Computed values

gas-phase dissociation GeMe(NH2) → Ge(NH2) + CH3 by PBE0-D3(BJ)//ωB97X-D3(BJ) (remark: not checked against measurements) → bond strength (BDE, 0 K) 2.68 eV